Calculated properties

With vdW-DF-cx, we obtain for the (010) surface of La3NPBi in P21/m (4.3 Å film) (remark: doubtful: it includes the strain energy of another functional's geometry) a surface energy per unit area of 0.95 J/m^2.
Calculations on the (100) surface of SrO2 in Immm (14.7 Å film) with GGA-PBEsol yield a surface energy per unit area of 0.83 J/m^2.
Calculations on the (101) surface of tetragonal Nb5Ir4Rh in P4/mmm (11.2 Å film) with HSE (remark: doubtful: it includes the strain energy of another functional's geometry) yield a surface energy per unit area of 2.83 J/m^2.
Calculations on the (110) surface of cubic Ra2PbTeO6 in Fm-3m (6.2 Å film) with HSE yield a surface energy per unit area of 0.47 J/m^2.
Calculations on the (110) surface of tetragonal V4W3Mn in P4/mmm (4.2 Å film) with r²SCAN+rVV10 yield a surface energy per unit area of 3.49 J/m^2.
Calculations on the (100) surface of Hf3Zr2Mn in Cmmm (7.3 Å film) with TM (remark: doubtful: it includes the strain energy of another functional's geometry) yield a surface energy per unit area of 2.10 J/m^2.
With r²SCAN, we obtain for the (100) surface of monoclinic SrRh2As2 in P21/c (8.4 Å film) a surface energy per unit area of 0.82 J/m^2.
Calculations on the (10-10) surface of ScZr3Ru4 in R-3m (6.6 Å film) with HSE (remark: doubtful: it includes the strain energy of another functional's geometry) yield a surface energy per unit area of 2.69 J/m^2.
Calculations on the (001) surface of monoclinic Ti2Ta2Nb2C3 in C2/m (21.7 Å film) with PET-MAD-S 1.6 (machine-learned potential) yield a surface energy per unit area of 2.52 J/m^2.
With rev-vdW-DF2, we obtain for the (010) surface of Mg5VRh6 in Cmmm (6.5 Å film) (remark: doubtful: it includes the strain energy of another functional's geometry) a surface energy per unit area of 1.64 J/m^2.
Calculations on the (100) surface of tetragonal SrTe2 in I4/mcm (13.8 Å film) with PET-MAD-S 1.6 (machine-learned potential) yield a surface energy per unit area of 0.45 J/m^2.
Calculations on the (001) surface of tetragonal ZrNiSi in I4/mmm (6.5 Å film) with GGA-PBEsol yield a surface energy per unit area of 2.14 J/m^2.
With GGA-PBEsol, we obtain for the (10-10) surface of trigonal SrLa2 in P-3m1 (6.6 Å film) a surface energy per unit area of 0.72 J/m^2.
With mBEEF, we obtain for the (001) surface of Al in P4132 (8.7 Å film) (remark: doubtful: it includes the strain energy of another functional's geometry) a surface energy per unit area of 0.92 J/m^2. In experiments on Al (Fm-3m), the mean surface energy is 1.1 J/m² (300 K, approximate).
With BEEF-vdW, we obtain for the (110) surface of cubic VRuIrGa in F-43m (4.2 Å film) (remark: doubtful: it includes the strain energy of another functional's geometry) a surface energy per unit area of 1.82 J/m^2.
With PET-MAD-S 1.6 (machine-learned potential), we obtain for the (11-20) surface of rhombohedral AgCl in R3m (8.4 Å film) (remark: doubtful: the cells may differ in a second way, such as a distortion that only some of them made, so their differences needn't come from the stated change) a surface energy per unit area of 0.10 J/m^2.
With SevenNet-0 (machine-learned potential), we obtain for the (100) surface of monoclinic La2Ag2O5 in C2/m (6.1 Å film) a surface energy per unit area of 0.53 J/m^2.
Calculations on the (101) surface of tetragonal ZrW4Mo5 in P4/mmm (6.2 Å film) with GGA-PBEsol yield a surface energy per unit area of 3.58 J/m^2.
Calculations on the (110) surface of orthorhombic YIrGe in Pnma (7.2 Å film) with MACE-MPA-0 (machine-learned potential) yield a surface energy per unit area of 1.58 J/m^2.
With GGA-PBEsol, we obtain for the (10-11) surface of Sr2CN2F2 in P-3m1 (9.6 Å film) a surface energy per unit area of 0.36 J/m^2.
With GGA-PBEsol, we obtain for the (110) surface of tetragonal WNi3Zn2 in P4/mmm (5.6 Å film) a surface energy per unit area of 2.42 J/m^2.
Calculations on the (100) surface of orthorhombic Au2Ag in Pnma (8.7 Å film) with HISS (remark: doubtful: it includes the strain energy of another functional's geometry) yield a surface energy per unit area of 1.07 J/m^2.
Calculations on the (001) surface of Ru5AuGa6 in Immm (6.4 Å film) with GGA-PBEsol yield a surface energy per unit area of 1.95 J/m^2.
Calculations on the (001) surface of Ta3Al in Cmcm (9.3 Å film) with HSE (remark: doubtful: it includes the strain energy of another functional's geometry) yield a surface energy per unit area of 2.51 J/m^2.
With HSE, we obtain for the (11-20) surface of rhombohedral LaZnPS in R-3m (4.3 Å film) a surface energy per unit area of 0.48 J/m^2.
With optB88-vdW, we obtain for the (001) surface of linzhiite (FeSi2) (10.2 Å film) (remark: doubtful: it includes the strain energy of another functional's geometry) a surface energy per unit area of 2.13 J/m^2.
Calculations on the (100) surface of Rb2NaHgF6 in I4/m (6.1 Å film) with PET-MAD-S 1.6 (machine-learned potential) yield a surface energy per unit area of 0.41 J/m^2.
With r²SCAN, we obtain for the (100) surface of AuAgIn in I4mm (10.7 Å film) a surface energy per unit area of 0.78 J/m^2.
With r²SCAN, we obtain for the (110) surface of tetragonal Mg4In3Ga in P4/mmm (6.8 Å film) a surface energy per unit area of 0.67 J/m^2.
Calculations on the (001) surface of monoclinic Mg6Pt5Ag in P2/m (13.7 Å film) with GGA-PBEsol yield a surface energy per unit area of 1.35 J/m^2.
With PET-OMat-S (machine-learned potential), we obtain for the (11-20) surface of rhombohedral RhCoPt2 in R-3m (5.4 Å film) a surface energy per unit area of 2.25 J/m^2.
Calculations on the (100) surface of monoclinic AuAg5Zn6 in C2/m (6.8 Å film) with r²SCAN yield a surface energy per unit area of 0.93 J/m^2.